Calculated properties

| compound | symmetry | theory | remark | result |
|---|---|---|---|---|
| MoZn2 | R-3m | PET-MAD-S 1.6 (machine-learned potential) | doubtful: the cell is unstable against strain in DFT | bulk modulus 133 GPa |
| monoclinic SnTiS2Se2 | Pm | HSE06+D3(BJ) | - | volume 21.6 Å³/atom |